Simulation summary

* Si(100)-(2×1), with one H on each dimer atom, etch step (*Si)2(*SiH)CH + H2O2(g) → (*Si)(*SiH)CH(OH) + *Si(OH) (H2O2 breaking the C-Si back bond; C in place of the reacting Si atom), 1.18 nm² cell: r2SCAN+rVV10 product C-O bond length (new bond) 1.45 Å, product Si-O bond length (new bond) 1.65 Å